Calculated properties

formula & space group & method & remark & result \\
\hline
KCr3Si2O9 & P6_3/mmc, #194 & DFT-r2SCAN & - & largest atomic moment 2.32 μB; magnetisation 0.00 T; lead of parallel spins over the best other order -51.9 meV per magnetic atom \\
Ho5Cr2O12 & C2, #5 & r²SCAN+U & - & energy of formation -3.37 eV per atom \\
BiSnF5 & P2_1, #4 & r²SCAN+rVV10 & - & net moment 0.00 μB per atom \\
Nb2VN3 & P6_3/mmc, #194 & DFT-r2SCAN & - & largest atomic moment 1.27 μB; magnetisation 0.00 T; size of the spin polarisation at Fermi level 0.00 %; lead of parallel spins over the best other order -189 meV per magnetic atom \\
LaAg3SnO5 & C2/m & r²SCAN+rVV10 & - & volume 16.4 Å³ per atom \\
Ba2CuO3 & Immm & DFT-HSE06 & - & calculated band gap 2.57 eV \\
CoInTeO5 & P-1, #2 & r²SCAN+U+rVV10 & - & energy of formation -1.39 eV per atom \\
Ba5Mn2Cu2Al2As6Te2 & I-4m2, #119 & DFT-r2SCAN & - & shear modulus 24 GPa; Young's modulus 62 GPa \\
BaNi2HfO6 & Cm, #8 & r²SCAN+U & the magnetic order is undecided & largest atomic moment 1.67 μB; magnetisation 0.05 T; size of the spin polarisation at Fermi level 1 %; lead of parallel spins over the best other order -30 meV per magnetic atom \\
KCu2Cl4F & P2_1/c, #14 & DFT-r2SCAN & - & energy of formation -1.33 eV per atom \\
NiP2Se7 & P2_12_12_1, #19 & r²SCAN+rVV10 & - & net moment 0.00 μB per atom \\
Ta2NbO8 & Cmm2, #35 & DFT-r2SCAN & - & density 6.15 g/cm³; energy above competing phases 120 meV/atom; cohesive energy 6.87 eV/atom; states at Fermi level 0.25 per eV per atom \\
Ta2V4InSn (100) surface & P4/mmm, #123 & DFT-r2SCAN & - & surface energy 1.82 J/m² \\
AlMo3O6 & P6_3/m, #176 & DFT-r2SCAN & - & net moment 0.00 μB per atom \\
CuBO2 & I-4, #82 & DFT-HSE06 & - & calculated band gap 3.03 eV \\
MoCu3 & Fm-3m, #225 & DFT-r2SCAN & - & volume 12.6 Å³ per atom \\